{"compound": "Fe13Sn2Ge", "space_group": "P4/mmm, no. 123", "method": "DFT-r2SCAN", "density of states within about 0.4 eV of the Fermi level [states/eV per atom]": 0.610, "spin polarisation near the Fermi level [%]": -44.71, "largest spin moment on one atom [μB]": 2.838, "energy of mixing from Fe13Ge3 and Fe13Sn3 in the Pm-3m structure [meV/atom]": 7.784}